Calculated properties

## clean amorphous InGaZnO4 surface, etch step F2(g) → F (on 1 O) + F (on 2 Zn) (F2 breaking its F-F bond), 1.16 nm² slab model
HSE06-D3(BJ)//r2SCAN+rVV10 results
remark: not checked against measurements; one patch of a glass that a learned potential made
energy of adsorption before reaction (negative = favourable): -0.04 eV

## wet-etch step in which HF in water breaks the Si-O bond of the SiO2 cluster model SiF3-OSi(OH)3, no further explicit waters, etchant at 1 mol/L, associative path
PBE0-D3(BJ)/SMD//B3LYP-D4 results
remark: this method missed its lab check; no saddle was found, so a constrained structure stands in for it
ΔG‡(TS2) with respect to the separated reactants for Si–O bond scission at 25 °C: 19.8 kJ mol⁻¹